A Si atom (in C8H23OSb2Si2; bonded to 3 C and Sb; one of 2 alike) of the adsorbed product of the step O-Sb(OEt)2* + Sb(SiMe3)3 → O-Sb(OEt)(Sb(SiMe3)2)* + SiMe3(OEt) (earlier: Sb(OEt)3 binds at O-H and loses OEt as EtOH) on α-cristobalite SiO$_{2}$(101) surface with 4.9 single silanol groups per nm² (at a coverage of 0.61/nm²) was studied in r2SCAN ΔSCF on r2SCAN+rVV10 geometries (remark: not checked against measurements; the product may have lower forms), where its initial-state part of the Si 2p3/2 shift (relative to Si bonded to 3 C and Sb in gaseous Sb(SiMe3)3) equals 0.88 eV.